Computed values

r2SCAN+rVV10 run on a-HfO2 with an OH site density of 6.7 sites/nm², dichlorobis(cyclopentadienyl)hafnium adsorbed, 1.19 nm² cell (remark: one patch of a glass that a learned potential made) finished: dipole moment change per cell upon adsorption (positive end outward = positive) = 0.29 e Å, ΔE_ZPE of adsorption = 0.02 eV, molar entropy of adsorption (harmonic) at 250 °C and 1 bar = -187 J/(mol K)
PBEsol ΔSCF on r2SCAN+rVV10 geometries run on AlN(0001) with 75% F coverage relative to the top-layer Al sites, surface Al atom (bonded to 3 N and F; 1.8 Å below the adsorbate-free surface's top heavy atom) beside intact adsorbed HfCl4, coverage 1.00 per nm² (remark: its lab check passed, but had no case like this; the slab has an unscreened polarization field; the slab's own field lowers the top's lines by roughly 0.55 eV against the substrate's; a bond of the surface opens) finished: Al 2p3/2 binding energy shift relative to the substrate peak = 0.78 eV
B2GP-PLYP-D3(BJ)//ωB97X-D3(BJ) run on gas-phase dissociation Cu(OH)(Me-amd) → Cu(Me-amd) + OH, Me-amd: N,N'-dimethylacetamidinato (remark: not checked against measurements) finished: bond dissociation energy at 0 K = 2.61 eV
r2SCAN-D4//ωB97X-D3(BJ) run on gas-phase negative ion formation via e⁻ + AsO2Br → AsOBr⁻ + O (remark: not checked against measurements) finished: thermochemical threshold at 0 K = 1.12 eV
DD-PBE0 on HSE06 geometries run on 4H-silicon carbide, carbon divacancy (Vac_C–Vac_C), 4H polytype, charge -1, spin 1/2, on the quasi-cubic site of C and the quasi-cubic site of C, about C1 symmetry, nucleus: Si with 3 C at 1.88 to 1.89 Å, with the most spin finished: site spin magnetisation (Voronoi-cell integration) = 0.356 electrons
r2SCAN run on a-InGaZnO (In:Ga:Zn = 3:1:1), O atom (bonded to 3 In and 1 Zn; 2.21 Å from the defect) at an O vacancy (charge +2; the missing O was bonded to 2 In and 2 Zn; nearest metals In at 2.0 Å, Zn at 2.3 Å, Zn at 2.3 Å, In at 3.0 Å and Zn at 3.4 Å) (remark: such values missed their lab check; a learned potential made the glass; includes a lasting rearrangement of the glass) finished: ¹⁷O quadrupolar coupling constant C_Q = -2.32 MHz, EFG tensor asymmetry = 0.38
scalar-relativistic r2SCAN run on an isolated pair of neutral C and Mo atoms, lowest electronic state found, spin-unrestricted (remark: spin-contaminated, so the true ground state's may differ) finished: net unpaired electron count at an internuclear distance of 0.9 Å = 2, net unpaired electron count at an internuclear distance of 1.5 Å = 2
CCSD(T)//ωB97X-D3(BJ) run on the gas-phase ion-pair formation e⁻ + RhMe(CO) → RhMe⁻ + CO⁺ + e⁻ (remark: not checked against measurements; some of this molecule's thresholds have a large triples correction; spin-contaminated) finished: thermochemical threshold at 0 K = 15.20 eV